Within DFT-r2SCAN, an In atom (neighbours O at 2.06, 2.07, 2.12, 2.19 and 2.19 Å; nearest metal Ga at 2.90 Å; 4.53 Å from the defect) at an O vacancy (charge +1; the missing O was bonded to 2 In and 1 Ga; nearest metals Ga at 1.7 Å, In at 2.0 Å, In at 2.3 Å, Ga at 3.3 Å and Zn at 3.8 Å) in a-InGaZnO$_4$ at a low density of 4.75 g/cm³ (remark: a learned potential made the glass; this form is never the stable one in HSE06) is found to have a local s spin magnetization inside the PAW sphere of 0.002 electrons, a p component of the local spin magnetization in the PAW sphere of 0.001 electrons and a d-projected spin population within the atomic PAW sphere of 0.000 electrons.